r2SCAN with semicore states gives a Ga atom (bonded to 4 O at 1.82 to 1.87 Å) (the highest in coupling of 3 such) in amorphous In-Ga oxide (In:Ga = 1:5) (defect-free, quenched sample 4) (remark: such values missed their lab check; a learned potential made the glass) a ⁷¹Ga quadrupolar coupling constant C_Q of 20.9 MHz.

r2SCAN+rVV10//rev-vdW-DF2 predicts that adsorbed H atom on RuAl(110) with mixed Al–Ru termination (remark: the same calculation in rev-vdW-DF2 missed its lab check; the slab's lower magnetic state isn't used) has a reaction energy of formation from gaseous H2 of -0.80 eV.

r2SCAN molecular dynamics gives one impact of a neutral 25 eV Ar atom on Si(111):H (one H per top Si atom) after exchange of 5.2 H per nm² for Cl (incident along the normal, aimed at a point 0.1 Å from the highest Si atom, on a line that passes 0.10 Å from H 1.5 Å above the top and 0.10 Å from Si at the top, slab at 0 K) (remark: one trajectory, not a mean) an Ar projectile depth at deepest penetration (from the topmost host atom, positive downward) of 0.08 Å, a distance of closest approach between the projectile and any Cl atom of 3.17 Å, a distance of closest approach between the projectile and any H atom of 1.26 Å, a distance of closest approach between the projectile and any Si atom of 1.94 Å, a maximum recoil energy Er,max of Si slab atoms of 6.98 eV and a maximum recoil energy Er,max of Cl slab atoms of 0.18 eV.

r2SCAN+rVV10 gives the reaction In-O-H* + Sn(NMe2)4 → In-O-Sn(NMe2)3* + HNMe2 (next cycle's ligand exchange; following O-H* + InMe3 → O-InMe2* + CH4 and then O-InMe2* + H2O → O-InMe(OH)* + CH4 and then O-InMe(OH)* + H2O → O-In(OH)2* + CH4; the grafted In is bonded to one O and one OH of the surface) on (101) surface of α-cristobalite SiO2 with 4.9 Q³ silanols per nm² (1.63 nm² cell) (remark: the starting surface has a lower form) a TS bond length of the new H-N bond of 1.34 Å, a TS bond length of the new Sn-O bond of 2.25 Å, a TS bond length of the scissile O-H bond of 1.19 Å, a TS bond length of the scissile Sn-N bond of 2.15 Å and a lower bound on the imaginary barrier frequency ω‡ of 985 cm^-1.

HSE06 gives the In_Hf–S_O pair in monoclinic HfO2 (P21/c, no. 14) (in its lowest form at each charge) (remark: not checked against measurements) a change in defect formation energy at -1.5% volumetric strain under hydrostatic deformation, charge state +3, Fermi level at the VBM of 255 meV, a change in defect formation energy at +1.5% volumetric strain under hydrostatic deformation, charge state +3, Fermi level at the VBM of -327 meV, a ΔE_form (-2% biaxial strain, (001) plane, q = +3, EF at VBM) of 120 meV, a ΔE_form (+2% biaxial strain, (001) plane, q = +3, EF at VBM) of -398 meV, a strain-induced shift in formation energy for charge state q = +3 with EF at the valence band maximum, uniaxial stress along [100], ε = -1% of -40 meV and a strain-induced shift in formation energy for charge state q = +3 with EF at the valence band maximum, uniaxial stress along [100], ε = +1% of 21 meV.

ωB97M-V/SMD//B3LYP-D4 with no outer waters and a literature proton hydration energy gives the aqueous equilibrium [Co(C5H7O2)(H2O)4]²⁺ ⇌ [Co(C5H7O2)(OH)(H2O)3]⁺ + H⁺ (ligand, in any protonation state: acetylacetonate) (remark: this method missed its lab check; the method's mean absolute error on like measurements is 4.1 log units) an ionisation constant pKa at 25 °C of -1.3 and a ΔG°_rxn(25 °C) of -7.5 kJ mol⁻¹.

r2SCAN gives N on P's site next to Si on Ga's site in zinc-blende GaP (F-43m) (in its lowest form at each charge) (remark: not checked against measurements) a relaxation volume at charge -1, Fermi level at the top of the valence band of -18.9 Å³, a defect relaxation volume in charge state -1 at EF = E_CBM of -15.8 Å³, a biaxial strain coefficient of the defect formation energy ((001) plane, tensile positive), lowest value over all orientations, charge state -1, Fermi energy at the valence-band edge of 87 meV/%, a maximum dE_f/dε over defect orientations for biaxial tensile strain in the (001) plane, q = -1, EF at the VBM of 183 meV/%, a rate of change of the formation energy with uniaxial-stress tensile strain along [110], q = -1, Fermi energy at the valence band edge, lowest value over orientations of -36 meV/% and a max. dE_f/dε over orientations (uniaxial stress ∥ [110], tensile ε > 0, q = -1, EF = E_VBM) of 121 meV/%.

r2SCAN gives an O atom (bonded to 3 Ga; 2.33 Å from the defect) at an O vacancy holding two H (charge 0; as two H on metals; the missing O was bonded to 3 Ga; nearest metals Ga at 1.9 Å, Ga at 2.2 Å, Ga at 2.6 Å, Ga at 2.7 Å and Ga at 2.9 Å) in a-Ga2O3 (remark: such values missed their lab check; a learned potential made the glass) a nuclear quadrupole coupling constant C_Q of ¹⁷O of 5.01 MHz and a ηQ of 0.47.

r2SCAN predicts that N on Si's site near the interface of pseudomorphic Si0.75Ge0.25 on Si(001) (2.4 Å into the Si0.75Ge0.25 from interface 1, at a site bonded to 4 Si, Fermi level at the VBM of Si0.75Ge0.25, against N2 molecules and Si) (remark: one site in one model; not checked against measurements) has a formation energy for a defect charge of +1 of 1.53 eV, a formation energy for a defect charge of 0 of 1.43 eV and a formation energy for a defect charge of -1 of 1.81 eV.

RPBE//r2SCAN+rVV10 predicts that the reaction Zr(tfac)4* + 4 H* (on O) → Zr vacancy holding 4 H + Zr(tfac)4(g) (tfac = trifluoroacetylacetonate) at a top Zr atom (originally bonded to 6 O) on clean m-ZrO2(-111) (1.33 nm² cell) (remark: not checked against measurements; a state may be metastable; crowded by its periodic images) has an energy cost of releasing the etch product from the surface into the gas phase of -0.89 eV.

DD-RSH-CAM predicts that the Co_Ga defect in ordered Ga0.5Al0.5Sb (P-4m2, no. 115) (an ordered alloy) (remark: this charge state isn't settled) has a distance between Co and its nearest neighbor Sb in the -1 charge state of 2.65 Å and a displacement of Co from the lattice site in charge state -1 of 0.01 Å.

rev-vdW-DF2 predicts that an ordered monolayer of the carboxylic acid C13H10O2 (R-COOH → RCOO* + H*, R = biphenyl-4-yl, H* on a surface anion) on clean (10-10) facet of AlN (4.32 molecules per nm², 2 per cell) has an avg. no. of bonds to substrate of 1.5 per molecule and a mean bond length between adsorbate O and surface Al of 1.84 Å.

r2SCAN gives C bound to the N vacancy in Ta2N (P-31m, no. 162) (the lowest of the inequivalent N sites, C next to 6 Ta) a d_min(C-Ta) of 2.17 Å and a C offset from the closest perfect-lattice N position (a vacancy) of 0.00 Å.

HSE06 predicts that the C_Si–O_C pair in 4H-SiC (4H polytype, charge +1, spin 1/2, on the hexagonal site of C and the quasi-cubic site of Si, about Cs symmetry, nucleus: C with 1 C at 1.56 Å and 3 Si at 1.91 to 1.95 Å, 1.56 Å from the atom with the most spin, mean of 3 alike) has an A_iso(¹³C) of -22.2 MHz, a ¹³C anisotropic hyperfine parameter b (A∥ = a + 2b) of 2.10 MHz, a Voronoi atomic spin population ρ of 0.018 electrons, a site-projected net spin of s character (PAW sphere) of -0.003 electrons and a net p-electron spin within the atom's projector augmented-wave sphere of -0.006 electrons.

optB88-vdW//rev-vdW-DF2 gives cyclo[C(CHO)CHCHCHCH]_ad + O_ad → cyclo[C(CO)CHCHCHCH]_ad + OH_ad on the (100) surface of Rh (remark: not checked against measurements) a reaction energy with each species adsorbed separately of 0.03 eV.

PBEsol gives the Si_Al defect in AlSb (charge -1, Si relaxed off the site, like an interstitial beside a vacancy) (remark: from a small supercell, whose images affect the defect strongly) an on-site IFC of Si (softest axis) of 3.8 eV/Å², an on-site force constant of Si along the intermediate principal axis of 7.7 eV/Å² and an on-site force constant of Si along the stiffest direction of 7.8 eV/Å².

LAK with a full core hole on r2SCAN geometries predicts that an O atom (neighbours Zn at 1.93 Å (which has 5 O), Ga at 1.94 Å (3 O), Zn at 2.10 Å (4 O), Zn at 2.10 Å (4 O); 3.27 Å from the defect) at an O vacancy (charge 0; the missing O was bonded to 2 Ga and 2 Zn; nearest metals Zn at 1.5 Å, Ga at 1.5 Å, Zn at 2.3 Å, Ga at 2.3 Å and Ga at 3.5 Å) in amorphous phase of In-Ga-Zn-O with 1:3:2 cation stoichiometry (1 eV broadening, energy scale calibrated to ZnO's measured peak) (remark: such values missed their lab check; a learned potential made the glass) has an O K-edge onset energy (σ = 0.25 Mb) of 532.03 eV, a centroid energy of the O K-edge absorption spectrum between 528 and 548 eV of 538.56 eV, an E_peak (O K-edge XAS, peak 1 of 2) of 534.9 eV and an E_peak (O K-edge XAS, 2nd of 2 peaks) of 544.2 eV.

ωB97M-V/SMD//B3LYP-D4 gives the H3O⁺-assisted aqueous reaction of H3PO4 with the low-k SiOCH model cluster Si(OSiH3)(CH3)2-OSiH3 that breaks the Si–O bond (3 further explicit waters, etchant at 1 mol/L, its parts already together, an alternative to the lowest path found, direct path with no adduct) (remark: this method missed its lab check) a Gibbs free energy barrier at 25 °C (largest rise from the reactants or any preceding minimum) of 88.4 kJ mol⁻¹.

ωB97M-V/C-PCM//B3LYP-D4 predicts that Si-O bond breaking by H2O in the water-solvated SiF3-OSiH3 cluster model of SiO2 (2 further explicit waters, in pure water, associative path) (remark: this method missed its lab check; the change with temperature is unreliable) has a lg(k/s⁻¹) per bond from Eyring theory in pure H2O at 80 °C of 6.1 and a lg(k/s⁻¹) per bond from Eyring theory in pure H2O at 160 °C of 5.6.

rev-vdW-DF2 predicts that adsorbed SiH3Cl on Si-terminated TaSi2(10-12) carrying 6.5 pre-adsorbed I per nm² (1.53 nm² cell) (remark: a rough estimate, and no saddle; the path's top lies elsewhere) has a penetration barrier through the adlayer, relative to the gas-phase molecule of 1.27 eV.

r2SCAN+rVV10 gives adsorbed Zn cluster of size n = 2 on Ir(111) (lowest form found, unreacted with the surface) (remark: this method missed its lab check) an Eb = [n E_adatom/slab − E_cluster/slab − (n − 1) E_slab]/n of 0.02 eV, a ΔE for detaching one adatom to infinite separation on the surface of 0.04 eV, a formation energy per atom with respect to bulk metal of -0.41 eV and an average binding energy per atom of the supported cluster, free-atom reference (positive = bound) of 2.09 eV.

PBEsol gives the band of the antisymmetric C-H stretch of CH3 bonded to C (2 modes per cell) at the reacting site after the step Ge-H* + Hf(NEtMe)4 → Ge-NEtMe* + HfH(NEtMe)3 on H-terminated Ge(100)-(2×1) (one H per dimer atom) (1.3 nm² cell) (remark: the product may have lower forms) an ω_harm (intensity-weighted mean) of 3031 cm^-1.

r2SCAN gives an O atom (bonded to 1 Ga and 2 Zn; 2.88 Å from the defect) at an O vacancy holding two H (charge 0; as two H on metals; the missing O was bonded to 4 Zn; nearest metals Zn at 1.6 Å, Zn at 2.1 Å, Zn at 2.1 Å, Zn at 2.7 Å and Zn at 3.5 Å) in a-GaZnO (Ga:Zn = 1:5) (remark: such values missed their lab check; a learned potential made the glass; includes a lasting rearrangement of the glass) a nuclear quadrupole coupling constant C_Q of ¹⁷O of 4.87 MHz and a ηQ of 0.45.

r2SCAN+rVV10 gives the reaction Si-H + CH3OH → Si-OCH3 + H2 of one molecule with one Si-H bond in hydrogenated amorphous Si network (H12Si108) in which 10% of the atoms are H (at one 1.5 Å bond picked as typical, with the attacked Si bonded to H at 1.50, Si at 2.38, Si at 2.39 and Si at 2.41 Å, and the leaving H to 1 Si, at the transition state) (remark: a learned potential made the glass) a magnitude of the imaginary frequency with all other glass atoms fixed of 1276 cm^-1, a Si···H separation of the attacked centre and the leaving atom of 1.75 Å, a distance of the molecule's oxygen atom from the attacked silicon atom of 1.84 Å, a separation of the migrating hydrogen from the molecule-derived oxygen of 1.14 Å and a r(H···H) between the transferring and leaving atoms of 1.13 Å.